r2SCAN ΔSCF run on InGaZnO4 in the amorphous phase, Ga atom (with a share of the trapped electrons; neighbours O at 1.88, 1.91 and 1.93 Å; nearest metal Ga at 2.70 Å; 3.1 Å from the defect) at interstitial H (charge -1; as a hydroxyl; nearest metals Zn at 2.6 Å, Zn at 2.7 Å, In at 2.7 Å, Ga at 3.1 Å and Ga at 3.3 Å) (remark: not checked against measurements; a learned potential made the glass; metals trap two of the electrons, and in HSE06 such forms are almost never as stable as charge +1; includes a lasting rearrangement of the glass; without the cell's charged background, about 0.2 eV higher per unit of positive charge) finished: Ga 2p BE shift vs. mean Ga BE of the defect-free film = -0.73 eV